- rhombohedral Ga1 Ir1 Sr2 (No. 160): rev-vdW-DF2 crystal density 5.65 g/cm3, energy relative to the most stable decomposition products -17 meV per atom, density of states at the Fermi level 0.65 per eV per atom